First-principles data

orthorhombic rubidium potassium niobium oxide (RbKNb₂O₆) (space group Amm2, #38) by DFT-r2SCAN (remark: doubtful: it includes the strain energy of another functional's geometry) → E_form -2.8 eV atom⁻¹
tetragonal Al₃PAs₂ (space group I4̄m2, #119) by SevenNet-0 (machine-learned potential) → E_form -0.5 eV atom⁻¹
trigonal indium gallium selenide (InGaSe₂) (space group P3̄m1, #164), 2D form, layer number N = 1 by PET-OMat-S+D3(BJ) (machine-learned potential) → E_form -0.4 eV atom⁻¹
hexagonal zirconium niobium nitride (ZrNbN₂) (space group P6̄m2, #187) by DFT-PBEsol → E_form -1.6 eV atom⁻¹
monoclinic ZnCd₅Se₃Te₃ (space group Cm, #8) by AM05 (remark: doubtful: it includes the strain energy of another functional's geometry) → E_form -0.4 eV atom⁻¹
alpha-TiCl₃, 2D form, layer number N = 1 by PBE+D3(BJ) → E_form -1.7 eV atom⁻¹
pyrite-type SnO2 (space group Pa-3) by DFT-PBEsol → E_form -1.7 eV atom⁻¹ [experimental value: SnO2 (rutile, P42/mnm): formation enthalpy -580 kJ/mol, or -2 eV/atom]
tetragonal Al₅PAs₄ (space group I4̄m2, #119) by PET-MAD-S 1.6 (machine-learned potential) → E_form -0.6 eV atom⁻¹
monoclinic indium gallium selenide (InGa₃Se₄) (space group P2₁/m, #11), 2D form, layer number N = 1 by r2SCAN+D4 → E_form -0.6 eV atom⁻¹
CaBi2O6 (space group Pmn21) by MACE-MPA-0 (machine-learned potential) → E_form -1.4 eV atom⁻¹
trigonal strontium indium cadmium antimonide (SrInCdSb₂) (space group P3m1, #156) by DFT-PBEsol → E_form -0.4 eV atom⁻¹
monoclinic Hf₂S₂SeTe (space group Pm, #6) by PBE+D3(BJ) → E_form -1.4 eV atom⁻¹
Si9Ge3N16 (space group P1) by DFT-PBE (remark: doubtful: it includes the strain energy of another functional's geometry) → E_form -0.8 eV atom⁻¹
orthorhombic cesium strontium chloride (CsSrCl₃) (space group Cmcm, #63) by PET-MAD-S 1.6 (machine-learned potential) → E_form -2.6 eV atom⁻¹
orthorhombic platinum zinc sulfide (Pt₃ZnS₆) (space group Cmmm, #65) by WC (remark: doubtful: it includes the strain energy of another functional's geometry) → E_form -0.5 eV atom⁻¹
trigonal magnesium beryllium oxide (MgBe₃O₄) (space group P3m1, #156) by DFT-PBE → E_form -2.6 eV atom⁻¹